Simulation summary

Within HSE06, La<sub>2</sub>MgO<sub>2</sub> (I4/mmm, no. 139) is found to have a formation enthalpy of -2.34 eV per atom.
CHf<sub>2</sub>Mo<sub>2</sub>N<sub>2</sub> (Imm2, no. 44) was studied in BEEF-vdW, where its formation enthalpy equals -0.71 eV per atom.
Within SG4, BInPSb (R3m, no. 160) is found to have a formation enthalpy of 0.26 eV per atom.
ZnPt2Ga (I4/mmm) was studied in r²SCAN, where its formation enthalpy equals -0.61 eV per atom.
RuSiY<sub>2</sub> (Amm2, no. 38) was studied in HSE06, where its formation enthalpy equals -0.73 eV per atom.
Within HSE06, MoRh3Ga2 (P4/mmm) is found to have a formation enthalpy of -0.68 eV per atom.
GaPtSi (P4/nmm, no. 129) was studied in HSE06 (remark: doubtful: it includes the strain energy of another functional's geometry), where its formation enthalpy equals -0.64 eV per atom.
O<sub>4</sub>PdSr<sub>2</sub> (Cmmm, no. 65) was studied in LDA, where its formation enthalpy equals -2.11 eV per atom.
Within PET-OMat-S (machine-learned potential), AgCaMgY (F-43m, no. 216) is found to have a formation enthalpy of -0.15 eV per atom.
Within SCAN, NaScW2O8 (I-4) (remark: doubtful: it includes the strain energy of another functional's geometry) is found to have a formation enthalpy of -2.65 eV per atom.
N<sub>2</sub>Ti<sub>3</sub>W (Imma, no. 74) was studied in MACE-MPA-0 (machine-learned potential), where its formation enthalpy equals -1.08 eV per atom.
Within SevenNet-0 (machine-learned potential), As<sub>4</sub>SbY<sub>5</sub> (Immm, no. 71) is found to have a formation enthalpy of -1.45 eV per atom.
Within PET-OMat-S (machine-learned potential), IrPt<sub>2</sub>V<sub>3</sub> (C2/m, no. 12) is found to have a formation enthalpy of -0.55 eV per atom.
Within PET-MAD-S 1.6 (machine-learned potential), Al<sub>5</sub>Sr<sub>2</sub>Zn<sub>3</sub> (P-4m2, no. 115) is found to have a formation enthalpy of -0.29 eV per atom.
Within PBEsol, Ca<sub>2</sub>GeO<sub>6</sub>Si (Fm-3m, no. 225) is found to have a formation enthalpy of -2.62 eV per atom.
MgSe<sub>6</sub>Zn<sub>5</sub> (Cm, no. 8) was studied in HSE06, where its formation enthalpy equals -0.96 eV per atom.
Co<sub>4</sub>GeSi (Imma, no. 74) was studied in PBEsol, where its formation enthalpy equals -0.22 eV per atom.
BrCl<sub>2</sub>F<sub>4</sub>IK<sub>4</sub> (Amm2, no. 38) was studied in PBEsol, where its formation enthalpy equals -1.90 eV per atom.
Cl<sub>4</sub>CsMgRb (I4mm, no. 107) was studied in BLYP (remark: doubtful: it includes the strain energy of another functional's geometry), where its formation enthalpy equals -2.03 eV per atom.
Within PET-MAD-S 1.6 (machine-learned potential), Mg2GeSn (I4/mmm) is found to have a formation enthalpy of -0.07 eV per atom.
Within PET-MAD-S 1.6 (machine-learned potential), AgAu<sub>4</sub>Sr (F-43m, no. 216) is found to have a formation enthalpy of -0.42 eV per atom.
Within r²SCAN+rVV10, Al<sub>2</sub>Ca<sub>2</sub>Se<sub>5</sub> (P-3m1, no. 164) (remark: doubtful: it includes the strain energy of another functional's geometry) is found to have a formation enthalpy of -1.52 eV per atom.
Within rev-vdW-DF2, PtRh<sub>3</sub> (Pm-3m, no. 221) is found to have a formation enthalpy of -0.02 eV per atom.
Within PET-OMAD-S (machine-learned potential), As<sub>3</sub>Cu<sub>4</sub>Mg<sub>4</sub>P (I4mm, no. 107) is found to have a formation enthalpy of -0.39 eV per atom.
NiPrSi<sub>2</sub> (Amm2, no. 38) was studied in r²SCAN (remark: doubtful: the cells may be in different spin or electronic states, so their differences needn't come from the stated change), where its formation enthalpy equals -0.54 eV per atom.
Within SevenNet-l3i5 (machine-learned potential), AsIn<sub>5</sub>NP<sub>3</sub> (Imm2, no. 44) is found to have a formation enthalpy of -0.10 eV per atom.
FrTe<sub>2</sub>Y (P6<sub>3</sub>/mmc, no. 194) was studied in PET-MAD-S 1.6 (machine-learned potential), where its formation enthalpy equals -1.62 eV per atom.
Ge<sub>2</sub>Mg<sub>2</sub>O<sub>8</sub>Sn (C2/m, no. 12) was studied in SevenNet-l3i5 (machine-learned potential), where its formation enthalpy equals -1.95 eV per atom.
Cd<sub>2</sub>Pd (P-3m1, no. 164) was studied in LDA, where its formation enthalpy equals -0.17 eV per atom.
Within r²SCAN, InN<sub>2</sub>Sc (P4/nmm, no. 129) is found to have a formation enthalpy of -1.04 eV per atom.
MoPt (P4/mmm) was studied in PET-OMat-S (machine-learned potential), where its formation enthalpy equals -0.27 eV per atom.
Ge<sub>4</sub>SSe<sub>3</sub>Te<sub>4</sub> (Cm, no. 8) was studied in TM (remark: doubtful: it includes the strain energy of another functional's geometry), where its formation enthalpy equals -0.01 eV per atom.